{"formula": "CaScPt2Ga2", "sg": "P-3m1", "xc": "r2SCAN meta-GGA", "energy of formation [eV/atom]": -1.06}
{"formula": "AgGa₂BiTe₂ (silver gallium bismuth telluride)", "sg": "I-4m2", "xc": "DFT-LDA", "energy of formation [eV/atom]": -0.11}
{"formula": "K₃Ag₃P₂ (potassium silver phosphide)", "sg": "R-3m", "xc": "PBEsol+SOC", "remark": "doubtful: it includes the strain energy of another functional's geometry", "energy of formation [eV/atom]": -0.32}
{"formula": "Cu₄Zr₂Se₅S", "sg": "Cm", "xc": "PET-OMAD-S+D3(BJ) (machine-learned potential)", "energy of formation [eV/atom]": -0.75}
{"formula": "Ti2Ir2BiSb", "sg": "P-4m2", "xc": "DFT (PBEsol)", "energy of formation [eV/atom]": -0.62}
{"formula": "LaYNb₂O₈ (lanthanum yttrium niobium oxide)", "sg": "I-4", "xc": "DFT (PBEsol)", "energy of formation [eV/atom]": -3.21}
{"formula": "Rb2HfCl4Br2", "sg": "I4/mmm", "xc": "SevenNet-l3i5 (machine-learned potential)", "energy of formation [eV/atom]": -1.93}
{"formula": "wurtz-stannite AgCd₂GaS₄", "xc": "HSE06 hybrid DFT", "energy of formation [eV/atom]": -0.72}
{"formula": "AuInSTe", "sg": "I2₁2₁2₁", "xc": "MACE-MPA-0+D3(BJ) (machine-learned potential)", "energy of formation [eV/atom]": -0.22}
{"formula": "Mg₂Zn₃O₅ (magnesium zinc oxide)", "sg": "I4/mmm", "xc": "DFT (PBEsol)", "energy of formation [eV/atom]": -1.93}
{"formula": "TiTe₃ (titanium telluride)", "sg": "P2₁/m", "xc": "DFT-LDA", "remark": "doubtful: it includes the strain energy of another functional's geometry", "energy of formation [eV/atom]": -0.51}
{"formula": "Mg₂Ru₂P (magnesium ruthenium phosphide)", "sg": "P4/mbm", "xc": "HSE06 hybrid DFT", "energy of formation [eV/atom]": -0.54}